Within DFT (PBEsol), Nb2CSi (P-6m2, no. 187) is found to have a Debye temperature from elastic constants of 471.1 K.
TiVCN (P3m1, no. 156) was studied in DFT (r2SCAN), where its Debye temperature from elastic constants equals 819.8 K.
Within DFT (PBEsol), defect chalcopyrite mercury thiogallate is found to have a Debye temperature from elastic constants of 252.0 K.
K2HBr (P4/mmm, no. 123) was studied in DFT (PBEsol), where its Debye temperature from elastic constants equals 214.3 K.
Within PET-OMAD-S (machine-learned potential), layered LiRhO2 (R-3m, no. 166) is found to have a Debye temperature from elastic constants of 438.1 K.
AlTi (P6_3/mmc, no. 194) was studied in DFT (r2SCAN), where its Debye temperature from elastic constants equals 491.2 K.
Within DFT (r2SCAN), HfZrCSi (P4/mmm, no. 123) is found to have a Debye temperature from elastic constants of 461.3 K.
Within DFT (r2SCAN), HfZrBSi (P4/mmm, no. 123) is found to have a Debye temperature from elastic constants of 405.5 K.